Simulation summary

Calculations on Li/AlSb(110) with r2SCAN with HSE06 band edges (remark: this method failed a lab check: a barrier's change between two contacts on one III–V crystal; this method failed a lab check: a barrier's change between two nitrides or other such compounds on Si or Ge) yield an n-SBH of 0.22 eV and a p-SBH of 1.35 eV.
Calculations on Ti2N on 3C-SiC(001) with r2SCAN with HSE06 band edges (remark: this method failed its lab check) yield an n-SBH of 0.41 eV and a p-SBH of 1.81 eV.
Calculations on ScAl3 on Si(111) with r2SCAN with HSE06 band edges (remark: this method failed its lab check) yield an n-SBH of 0.59 eV and a p-SBH of 0.53 eV.
Calculations on ScPd on c-BN(001) with r2SCAN with HSE06 band edges (remark: this method failed its lab check) yield an n-SBH of 4.08 eV and a p-SBH of 1.70 eV.